Calculated properties

## ZnInGaO4 (#160), substitutional Nb impurity at the In site, ordered model, charge +2
r2SCAN results
on-site IFC of Nb (softest axis): 15.1 eV/Å²
on-site IFC of Nb (intermediate axis): 26.2 eV/Å²
on-site force constant of Nb along the stiffest direction: 26.2 eV/Å²

## zinc blende SiC, substitutional Nb impurity at the Si site, charge +1
PBEsol results
remark: from a small supercell, whose images affect the defect strongly
isotropic on-site force constant of Nb: 29.0 eV/Å²